- HgZn4Te5 [I-4m2]: Stillinger-Weber (force field) stiffness matrix element C44 20.66 GPa, Poisson's ratio νH in the Hill approximation 0.333, aggregate compressional wave velocity VP 3.445 km s⁻¹, transverse wave speed cT in a polycrystalline solid 1.722 km s⁻¹, θD from elastic constants 186.4 K
- Rb2Zn2OSe2 [C2/m]: HSE calculated min. direct gap 3.033 eV
- NbRh2Hg intermetallic [I4/mmm]: r²SCAN a 4.146 Å, unit-cell edge length c 7.415 Å, density ρ 13.01 g/cm³, mean nearest-neighbour (NN) spacing 2.781 Å, shortest Nb–X distance (X in the first shell) 2.781 Å, longest center-to-vertex distance in the Nb coordination polyhedron 2.932 Å
- Cs2SrMnBr6 [Fm-3m]: MACE-MPA-0 (machine-learned potential) (remark: without LO-TO splitting) highest-frequency Γ mode without LO–TO splitting 167 1/cm
- CrFeCoPb [F-43m]: r²SCAN+rVV10 net spin moment 1.31 Bohr magnetons per atom
- Lu2InSn3O6 (lutetium indium tin oxide) [C2/m]: HSEsol+SOC average volume per atom 15.9 Å3/atom
- MgBi2F8 (magnesium bismuth fluoride) [C2/m]: SevenNet-l3i5 (machine-learned potential) average volume per atom 14.6 Å3/atom
- Al2B3N5 [Imm2]: HLE17 calculated min. direct gap 4.385 eV
- Rb2CaThO4 [P2/m]: GGA-PBEsol εs 14.3
- AuNi2Si (gold nickel silicide) [I4/mcm]: GGA-PBEsol resistivity ρ at 300 K 19.5 μΩ·cm
- Cd2Sn2AsP3 [C2]: HSE mean distance between the tin site and the 4 closest atoms 2.544 Å
- WPt2Ni intermetallic [P4/mmm]: PET-OMat-S (machine-learned potential) largest normal-mode wavenumber at the simulation cell's Brillouin-zone center 196.0 1/cm
- Y3Si (yttrium silicide) [Pm-3m]: r²SCAN DOS near EF (about ±0.2 eV) 1.246 states/eV per atom, Fermi-surface average of vF 3.401 10⁵ m/s, isotropically averaged Drude plasma energy 4.465 eV, orientation-averaged ρλ product 10.23 10⁻¹⁶ Ω m²
- monoclinic Cu2GeS3 [Cc]: GGA-PBEsol (remark: without LO-TO splitting) highest-frequency Γ mode without LO–TO splitting 389 1/cm
- NbMoSi4 (niobium molybdenum silicide) [C2/m], at a pressure of 1.5 GPa: GGA-PBEsol calculated E_gap 0.00 eV
- TaSe2 (tantalum selenide) [R-3m], +3% (0001) biaxial strain, out-of-plane dimension fixed: r²SCAN+D3(BJ) mean nearest-neighbour (NN) spacing 2.610 Å, shortest Se–X distance (X in the first shell) 2.610 Å, longest center-to-vertex distance in the Se coordination polyhedron 2.610 Å